Calculated properties

- polar orthorhombic HfO2 [#29], tungsten on the hafnium site (WHf), 1 out of 8: TASK net spin moment of the cell 1.997 μB, largest spin moment on one atom 1.654 μB
- CuSO4, neutral copper vacancy defect (VCu) in a sheet, 24-atom simulation cell: TM net spin moment of the cell 1 μB, largest spin moment on one atom 0.607 μB
- Fe3Ge [#225], platinum on the germanium site (PtGe), 1 out of 8: v2-sregTM (remark: doubtful) net spin moment of the cell 53.35 μB
- fergusonite NbLaO4 [#15], rhenium on the niobium site (ReNb), 1 out of 4: r2SCAN net spin moment of the cell 2 μB
- LiRbO [#62], arsenic on the oxygen site (AsO), 1 out of 8: WC net spin moment of the cell 1 μB, largest spin moment on one atom 0.620 μB
- MoK2O3S [#2], fluorine on the sulfur site (FS), 1 out of 4: r2SCAN net spin moment of the cell 1 μB, largest spin moment on one atom 0.375 μB
- Al3GaAs4 [#156], neutral gallium on the arsenic site (GaAs) (site 7 of 8), 64-atom simulation cell: MS1 (remark: doubtful) net spin moment of the cell 0.174 μB, largest spin moment on one atom 0.032 μB
- Al4Ga3As7 [#8], neutral arsenic vacancy defect (VAs) (site 6 of 7), 28-atom simulation cell: SCAN+rVV10 (remark: doubtful) net spin moment of the cell 0.481 μB, largest spin moment on one atom 0.054 μB